- L12 TaRh₃ (space group Pm3̄m, No. 221), substitutional antimony on the tantalum site, sublattice concentration 1/8: r2SCAN+SOC substitution energy 1.52 eV